First-principles data

Compound, Space group, System, expt., Method, Remark, Vacuum work function [eV]
(110)-oriented beta1-ZnNi surface, -, 3.8 Å film, -, DFT-PBE, -, 4.39
(110)-oriented rock-salt zirconium nitride surface, Fm-3m, 6.5 Å film, ZrN (Fm-3m): work function = 3.9 eV, DFT-PBEsol, -, 3.06
Ta2ZnS4, P-3m1, "sheet, 2 layers", -, DFT (LDA), doubtful, 5.58
(010)-oriented orthorhombic Ga₂InPSb₂ surface, Imm2, 6.4 Å film, -, DFT-HSE06, "doubtful: the step to a band edge, which was taken from another method's bands, may not hold here", 4.66
SnZnTe2, R3m, "sheet, 3 layers", -, PBE+D3(BJ), doubtful, 5.58
trigonal titanium disulfide, P-3m1, "ultrathin sheet, 2 layers", -, optB88-vdW, -, 5.87
(010)-oriented orthorhombic Cu₃AgPt₂ surface, Amm2, 7.4 Å film, -, DFT-r2SCAN, -, 4.78
(0001)-oriented C40 tantalum disilicide surface, P6₂22, 4.4 Å film, TaSi2 (P6222): work function = 4.71 eV (298 K), DFT-PBE, -, 4.52
(100)-oriented orthorhombic CdPt₂Sr₂ surface, Immm, 6.8 Å film, -, DFT-PBE, -, 3.06
(10-10)-oriented hexagonal Ag₃Li surface, P6₃/mmc, 9.8 Å film, -, DFT-PBEsol, -, 4.30
B2 TiZn, Pm-3m, "(110) surface, 10.9 Å film", -, DFT-PBE, -, 4.25
VN, P63mc, "(11-20) surface, 5.9 Å film", VN (Fm-3m): work function = 3.56 eV, BLYP, -, 3.87
(100)-oriented orthorhombic WTi surface, Cmmm, 9.4 Å film, -, r²SCAN+SOC, -, 3.81
yttrium, -, "film, in (0001) orientation,, about 11 Å thick, with Zr for the outermost Y", -, DFT-PBEsol, -, 3.99
(010)-oriented monoclinic ordered TiSi₀.₅Ge₀.₅ surface, P2₁/m, 3.6 Å film, -, DFT-PBEsol, -, 4.20
Te, -, "(001) film, about 10 Å thick, with S for the outermost Te", -, DFT-r2SCAN, -, 6.40
rhombohedral Sb, R-3m, "(0001) surface, 14.7 Å film", "Sb (rhombohedral, R-3m): work function = 4.55 eV", DFT (LDA), -, 4.49
(110)-oriented tetragonal Ru₂TaTi surface, P4/mmm, 8.7 Å film, -, DFT-PBE, -, 4.63
(010)-oriented orthorhombic IrTiO₄ surface, Cmmm, 12.9 Å film, -, revPBE, -, 5.83
(100)-oriented tetragonal Ni₂YSi₂ surface, I4/mmm, 7.9 Å film, -, PW91, -, 4.22
(11-20)-oriented chromium gallium carbide MAX phase surface, -, 7.1 Å film, -, DFT-PBE, doubtful, 4.00
WGeSi, I4mm, "(110) surface, 4.6 Å film", -, DFT-PBEsol, -, 4.56
TiSe, Pnma, "(100) surface, 12.8 Å film", -, DFT (LDA), -, 4.97
(0001)-oriented hexagonal Sn₃Ba surface, P6₃/mmc, 5.4 Å film, -, PBE+D3(BJ), -, 2.81